Computed values

At the r2SCAN level, neutral V_Fe in Fe6Ga (C2/m, monoclinic) shows a vacancy-induced change in total magnetic moment of -1.97 μB.

According to PBEsol, neutral V_N in Zr3Zn3N (Fd-3m, cubic) has a vacancy-induced change in total magnetic moment of 0.00 μB.

At the r2SCAN level, neutral V_O in mullite-type Bi2Al4O9 shows a vacancy-induced change in total magnetic moment of 0.00 μB.

At the r2SCAN level, neutral V_N in Zr4CuC2N (R-3m, rhombohedral) shows a vacancy-induced change in total magnetic moment of 0.00 μB.